At the rev-vdW-DF2//r2SCAN+rVV10 level, the ligand transfer F* + HCl → Cl* + HF, which hands Cl to a top Si atom (originally bonded to 3 N and 1 F) on β-Si3N4(0001) with 6.0 F and 6.0 NH per nm² (1.50 nm² cell) (remark: r2SCAN+rVV10 missed its lab check on barriers) shows a reaction barrier with respect to the adsorbed reactant of 2.00 eV, an apparent activation barrier relative to the separated reactants of 1.78 eV, a reverse activation barrier relative to the adsorbed products of 1.41 eV and an overall barrier including desorption (largest rise from any state to a later one) of 2.00 eV.